Computed values

| Crystal | Space group | Functional | Result |
|---|---|---|---|
| YLiSTe | R-3m | BEEF-vdW | mh* (harmonic average over directions) 0.651 m0 |
| Sr3Ti2ZrO9 | P-3m1 | PBEsol | mh* (harmonic average over directions) 1.175 m0; modulus of rigidity (Hill average) 104.6 GPa; Young's modulus (Voigt–Reuss–Hill average) 262.0 GPa; elastic tensor component C11 312.4 GPa; elastic tensor component C12 107.2 GPa |
| Cs2HgGeSe4 | I-42m | HSE06 | mh* (harmonic average over directions) 0.793 m0 |
| Pb2Zn2S3Te | Pm | PBEsol | mh* (harmonic average over directions) 0.790 m0; modulus of rigidity (Hill average) 13.55 GPa; Young's modulus (Voigt–Reuss–Hill average) 37.04 GPa; νH 0.367; isotropic aggregate VP 3.218 km/s |